Calculated properties

Crystal, Case, Theory, Remark, Result
"bare silicon (001) wafer surface, 2×1 reconstructed", "reaction Si2H6(g) → Si2H5* + H* (dissociative adsorption; Si2H5 goes to the P atom and H to the Si atom) at the two atoms of one dimer (bare Si and bare P), 2.36 nm² cell", transition-state theory on HSE06-D3(BJ)//r2SCAN+rVV10, r2SCAN+rVV10 missed its lab check on barriers; its electronic state is in doubt, "base-10 logarithm of the per-site rate (s⁻¹, per free site) of barrier crossing from the gas at 1 Torr and 400 °C 2.2; base-10 logarithm of the per-site rate (s⁻¹, per free site) of barrier crossing from the gas at 1 Torr and 600 °C 2.1; base-10 logarithm of the per-site rate (s⁻¹, per free site) of barrier crossing from the gas at 1 Torr and 800 °C 2.1; base-10 logarithm of the per-site rate (s⁻¹, per free site) of barrier crossing from the gas at 1 Torr and 1000 °C 2.2; log10 of the rate constant in s⁻¹ from the adsorbed state at 400 °C 7.5; log10 of the rate constant in s⁻¹ from the adsorbed state at 600 °C 8.5"
single-silanol-terminated (101) surface of α-cristobalite SiO2 with a hydroxyl density of 4.9 nm⁻², "etch step (*O)3Si(CF3) + HCl(g) → (*O)2SiCl(CF3) + *OH (HCl breaking the Si-O back bond), 1.63 nm² cell", transition-state theory on HSE06-D3(BJ)//r2SCAN+rVV10 with a CCSD(T) cluster correction, r2SCAN+rVV10 missed its lab check on barriers, "log10 reaction rate (s⁻¹ per free site, from gas, 1 Torr, 25 °C) -23.4; log10 reaction rate (s⁻¹ per free site, from gas, 1 Torr, 250 °C) -12.5; log10 reaction rate (s⁻¹ per free site, from gas, 1 Torr, 600 °C) -6.6; log10 of the rate constant in s⁻¹ for reaction from the adsorbed state at 25 °C -19.6; log10 of the rate constant in s⁻¹ for reaction from the adsorbed state at 250 °C -6.3; log10 of the rate constant in s⁻¹ for reaction from the adsorbed state at 600 °C 0.8"